Computed values

When a Zn vacancy with added H near the interface of amorphous Al2O3 on ZnO(11-20) (distance from interface 1 into the ZnO: 2.3 Å) is calculated with HISS (remark: one site in one model; the same calculation in HSE06 missed its lab check), the transition level above valence band of ZnO (+2/+1) is 1.09 eV, the transition level above valence band of ZnO (+1/0) is 1.52 eV and the transition level above valence band of ZnO (0/-1) is 1.34 eV.